We ran harmonic transition-state theory on RPBE//rev-vdW-DF2 on the reaction Ir(acac)3* + O* → Ir(acac)2* + CH3C(O)2CHC(CH3)O* on Ir(111) precovered with 5.0 O per nm² (1.61 nm² cell, acac: acetylacetonate) (remark: the barrier may be too low, as DFT didn't follow the whole path; the path may rise further; only an estimate, as no saddle converged; may be too fast, as any rise to the separated fragments isn't counted) and found that its lg(kf/s⁻¹) at 200 °C, site-normalised, unit coverages is -15.5, its lg(kf/s⁻¹) at 300 °C, site-normalised, unit coverages is -10.5 and its lg(kf/s⁻¹) at 400 °C, site-normalised, unit coverages is -7.0.